Formula  Space group  System  Functional  Result
chalcopyrite zinc silicon arsenide  -  keeping the ZnGeAs₂ lattice  PET-OMAD-S (machine-learned potential)  G_VRH 42.48 GPa; polycrystalline Young's modulus (Hill) 102.5 GPa; C11 97.28 GPa; C12 38.31 GPa; C13 38.61 GPa; C33 98.65 GPa
MnTa₂W₂Cr  C2/m, monoclinic  -  PET-OMat-S (machine-learned potential)  G_VRH 77.69 GPa; polycrystalline Young's modulus (Hill) 209.7 GPa
vacancy-ordered double perovskite cesium hexachloroplumbate(IV)  -  -  MACE-MPA-0 (machine-learned potential)  G_VRH 5.13 GPa; polycrystalline Young's modulus (Hill) 12.87 GPa; C11 16.80 GPa; C12 4.65 GPa; C44 4.59 GPa; polycrystalline Poisson's ratio ν (Hill average) 0.254
Ir₂Ni₂GeSi₃  Pm, monoclinic  -  PET-OMat-S (machine-learned potential)  G_VRH 70.23 GPa; polycrystalline Young's modulus (Hill) 185.6 GPa; polycrystalline Poisson's ratio ν (Hill average) 0.321; polycrystalline longitudinal sound velocity 5.213 km/s; transverse elastic wave velocity in the polycrystal 2.676 km/s; Θ_D (elastic) 370.8 K